At the r²SCANh level, rhombohedral Ba3W2O9 [R-3c] shows a ΔE_f of -2.90 eV per atom.